Simulation summary

DFT-PBE gives the (100) face of monoclinic AgAu5 [C2/m] (t_film = 7.2 Å) a surface energy of 0.66 J/m2.

DFT (LDA) predicts that the (010) face of monoclinic SnAg3P7 [P2_1/m] (t_film = 5.5 Å) (remark: doubtful: it includes the strain energy of another functional's geometry) has a surface energy of 0.93 J/m2.

PET-OMat-S (machine-learned potential) gives the (001) face of monoclinic FeCo [P2/c] (t_film = 3.4 Å) a surface energy of 2.50 J/m2.

MACE-MPA-0 (machine-learned potential) gives the (100) face of tetragonal BiZnK [P4/nmm] (t_film = 11.8 Å) a surface energy of 0.27 J/m2.

DFT-PBE predicts that the (11-20) face of hexagonal ZrSiC2 [P6_3mc] (t_film = 8.2 Å) (remark: doubtful: it includes the strain energy of another functional's geometry) has a surface energy of 1.13 J/m2.

PET-OMat-S (machine-learned potential) predicts that the (010) surface of ZrGe [Pnma] (5.9 Å film) has a surface energy of 1.43 J/m2.

DFT-PBE gives the (010) surface of Fe2SbAsS2 [Pc] (11.6 Å film) (remark: doubtful) a surface energy of 0.95 J/m2.

DFT-PBE predicts that the (11-20) surface of HfZr [P-6m2] (9.6 Å film) has a surface energy of 1.74 J/m2.

DFT-r2SCAN gives the (100) face of orthorhombic WVN2 [Imm2] (t_film = 8.5 Å) (remark: doubtful: it includes the strain energy of another functional's geometry) a surface energy of 2.75 J/m2.

PET-OMAD-S (machine-learned potential) gives the (010) face of monoclinic RhIr3 [C2/m] (t_film = 8.1 Å) a surface energy of 3.09 J/m2.

DFT-PBE predicts that the (010) face of orthorhombic NiIrSi2 [Pmc2_1] (t_film = 6.0 Å) has a surface energy of 2.62 J/m2.

DFT-PBE predicts that the (010) face of cotunnite SrF2 (t_film = 7.5 Å) (remark: doubtful: it includes the strain energy of another functional's geometry) has a surface energy of 0.50 J/m2. In experiments on SrF2 (fluorite, Fm-3m), the surface energy is 0.42 J/m² (controlled cleavage).

DFT-r2SCAN predicts that the (001) face of cubic Te [Pm-3m] (t_film = 9.6 Å) has a surface energy of 0.17 J/m2.

DFT-PBEsol gives the (010) face of monoclinic Pd7Se2 [P2_1/c] (t_film = 8.0 Å) a surface energy of 1.21 J/m2.

DFT-PBE gives the (010) face of monoclinic MnMgS2 [Cm] (t_film = 7.3 Å) (remark: not the ground state) a surface energy of 0.41 J/m2.

SCAN gives the (001) face of orthorhombic ordered Sc0.6Al0.4N [Immm] (t_film = 7.6 Å) (remark: doubtful: it includes the strain energy of another functional's geometry) a surface energy of 2.92 J/m2.